Calculations on RuO4 adsorbed on a full inhibitor layer of 1,2,4-triazole (bound by triazole → C2H3N3*; 3.8 per nm²), less one molecule per cell, on bare Ru(0001) (1.57 nm² cell, gas at 10 Pa) with transition-state theory on optB88-vdW//r²SCAN+rVV10 (remark: not checked against measurements; with estimated vibrations) yield a log10(equilibrium coverage) of the molecularly adsorbed species at 250 °C, as a fraction of sites and with reactions neglected of 0.0.
With transition-state theory on rev-vdW-DF2//r²SCAN+rVV10, we obtain for tetrakis(ethylmethylamido)hafnium adsorbed on a full inhibitor layer of pyridine (bound by pyridine → C5H4N* + ½ H2; 4.7 per nm²) on bare W(110) surface (1.48 nm² cell, gas at 10 Pa) (remark: not checked against measurements; with estimated vibrations) a log10(equilibrium coverage) of the molecularly adsorbed species at 250 °C, as a fraction of sites and with reactions neglected of -11.5.
With transition-state theory on HSE06-D3(BJ)//r²SCAN+rVV10, we obtain for MoCl5 adsorbed on a full inhibitor layer of pivalic acid (bound by tBuCOOH + OH* → C5H9O2* + H2O; 3.6 per nm²), less one molecule per cell, on amorphous Al2O3 with 7.2 OH/nm² (1.11 nm² cell, gas at 10 Pa) (remark: not checked against measurements; one patch of a glass that a learned potential made; the slab has a lower form; with estimated vibrations) a log10(equilibrium coverage) of the molecularly adsorbed species at 400 °C, as a fraction of sites and with reactions neglected of -6.5.
Calculations on tetrakis(dimethylamido)hafnium adsorbed on NH/TiN(111) (1 ML, adsorbed at the next-layer N sites) (0.93 nm² cell, gas at 10 Pa) with transition-state theory on rev-vdW-DF2//r²SCAN+rVV10 (remark: not checked against measurements) yield a log10(equilibrium coverage) of the molecularly adsorbed species at 250 °C, as a fraction of sites and with reactions neglected of -9.1.